Simulation summary

Crystal	Space group	System	Method	Remark	Result	lab value
MoWNi8	P4/m	-	GGA-PBEsol	-	energy of formation -0.1 eV/atom	-
monoclinic HfZr2Ti6CN2	Cm	-	AM05	-	density of states within about 0.4 eV of the Fermi level 0.695 states/eV per atom; energy of mixing from Zr3Ti6CN2 and Hf3Ti6CN2 in the C2/m structure -0.194 meV/atom	-
rhombohedral ordered Mg0.75Zn0.25Se	R-3m	-	GGA-PBEsol	doubtful	static permittivity 26	-
Al2PSb	R3m	-1.5% biaxial strain in the (10-10) plane	CAM-B3LYP	-	calculated band gap 3.6 eV	-
chalcopyrite ZnGeAs2	-	-	GW (G₀W₀@r2SCAN)	-	calculated band gap 1.1 eV	band gap = 1.15 eV (chalcopyrite, 300 K)
monoclinic LuScTi2O7	C2	-	GGA-PBEsol	-	transverse speed of sound in a polycrystal 3.075 km/s; elastic Debye temperature 432.6 K	-
trigonal Li2H6PtO6	P-3	ε_biax = -2.25% in the (0001) plane, all other strains zero	MACE-MPA-0+D3(BJ) (machine-learned potential)	-	lowest optical phonon at the zone centre (negative if imaginary) 199.9 cm⁻¹	-
monoclinic GaAlSSe2	Cc	-	GGA-PBEsol	-	energy of formation -0.7 eV/atom	-